trigonal AlK2F6 in P-3m1 (at 5 gigapascals) was studied in r²SCAN, where its lattice constant a equals 5.439 Å, its lattice constant c equals 4.310 Å, its density equals 3.295 g/cm³, its mean distance to the nearest neighbour equals 1.979 Å, its shortest distance from F to its first shell of neighbours equals 1.788 Å and its longest distance from F to its first shell of neighbours equals 1.788 Å.